- wurtzite ZnO (10-10) (space group P63mc), 11.4 Å film: DFT-LDA E_vac − E_CBM 5.36 eV; vs experimental value: electron affinity = 4.6 eV (single crystal, (10-10) face, sputtered and annealed, extrapolated to time zero after annealing, ARUPS)
- TaSnTe4 (space group P2/m), sheet, 2 layers: DFT-LDA density of states N(E) averaged over approximately EF ± 0.2 eV 0.378 states/eV per atom